| Crystal | Space group | System | experiment | Method | Result |
|---|---|---|---|---|---|
| cubic Sc2Ti2O7 | Fd-3m, no. 227 | - | - | HSE06 hybrid DFT | calculated band gap 4.05 eV |
| trigonal ZnHfN2 | P3m1, no. 156 | - | - | evGW0 from r2SCAN | minimum direct band gap (evGW0) 3.90 eV |
| monoclinic FeTh5Se4 | C2/m, no. 12 | - | - | r2SCAN meta-GGA | elongation of the Wulff shape 1.05; flatness of the equilibrium crystal habit 1.03; dominant facet family's share of the equilibrium crystal shape (ECS) area 24 %; average surface energy γ_avg of the Wulff particle 0.79 J m-2; E_f of a 5 nm nanoparticle -1.214 eV atom⁻¹; degree of sphericity of the equilibrium crystal habit 0.87 |
| NaCl-type ThGe | - | - | density = 9.15 g/cm³ (NaCl type, pycnometry) | DFT (PBEsol) | mass density 9.31 g/cc; energy above the convex hull of competing phases -39 meV atom⁻¹; DOS at E_F 0.32 per eV per atom |
| triclinic ErPSe4 | P-1, no. 2 | - | - | r2SCAN+D4 | mass density 5.28 g/cc; energy above the convex hull of competing phases -36 meV atom⁻¹ |
| CaCu6Ge2 | P4/mmm | - | - | r2SCAN meta-GGA | mass density 7.10 g/cc; energy above the convex hull of competing phases 48 meV atom⁻¹; cohesive energy (E_coh) 3.87 eV atom⁻¹; DOS at E_F 0.28 per eV per atom |
| rhombohedral PtSi64 | R-3m, no. 166 | - | - | r2SCAN meta-GGA | net magnetization 0.00 Bohr magnetons per atom |
| tetragonal ThCu2Sn2 | P4/nmm, no. 129 | - | - | r2SCAN meta-GGA | net magnetization 0.00 Bohr magnetons per atom |
| trigonal CaZn2N2 | P-3m1, no. 164 | face: (1 0 1) | - | a search for surface states (r2SCAN) | calculated band gap at the surface 1.08 eV |
| tetragonal TaNb2Mo2 | I4/mmm, no. 139 | - | - | r2SCAN meta-GGA | net magnetization 0.00 Bohr magnetons per atom |
| monoclinic Y2Fe2Ga2C | C2/m, no. 12 | - | - | DFT (PBEsol) | bulk modulus B 113 GPa |
| rhombohedral Ti2CuAl3 | R-3m, no. 166 | - | - | r2SCAN meta-GGA | bulk modulus B 127 GPa |